DFT-HSE06 run on alpha-GaN, S-vacancy pair (SN–VN), charge +1, spin 1/2, about C1 symmetry, nucleus: Ga with 3 N at 1.93 to 1.98 Å, 3.09 Å from the atom with the most spin finished: ⁶⁹Ga quadrupole coupling constant = 33.6 MHz, η_EFG = 0.32, local spin population from Voronoi analysis = 0.165 electrons, site-projected net spin of s character (PAW sphere) = 0.038 electrons, p-projected spin magnetization within the atom's PAW sphere = 0.054 electrons, integrated d spin density inside the atomic PAW sphere = 0.005 electrons
DD-PBE0 on HSE06 geometries run on monoclinic Ga2O3, Li-Ti pair (LiGa–TiGa), charge +2, spin 3/2, on the Ga site with 4 O at a mean 1.84 Å and the Ga site with 6 O at a mean 2.00 Å, about Cs symmetry, nucleus: Ga with 6 O at 1.93 to 2.05 Å, 2.03 Å from the atom with the most spin, mean of 2 alike (remark: the ground state is unsure) finished: ⁶⁹Ga quadrupole coupling constant = 13.2 MHz, local spin population from Voronoi analysis = -0.007 electrons
DFT-HSE06 run on rock salt MgO, B-Ga pair (BMg–GaMg), charge +1, spin 1/2, about Cs symmetry, nucleus: Ga with 6 O at 1.96 to 2.13 Å, part of the defect, 3.47 Å from the atom with the most spin (remark: this charge is never the stable one) finished: ⁶⁹Ga quadrupole coupling constant = -9.52 MHz, η_EFG = 0.68, local spin population from Voronoi analysis = 0.000 electrons, p-projected spin magnetization within the atom's PAW sphere = -0.001 electrons
DD-PBE0 on HSE06 geometries run on indium gallium zinc oxide InGaZnO4 in #10, Rh atom occupying a Ga lattice site (RhGa), Ga and Zn ordered in rows, charge 0, spin 1, about Cs symmetry, nucleus: Ga with 5 O at 1.87 to 2.19 Å, 3.35 Å from the atom with the most spin, mean of 2 alike finished: ⁶⁹Ga quadrupole coupling constant = 11.8 MHz, local spin population from Voronoi analysis = 0.007 electrons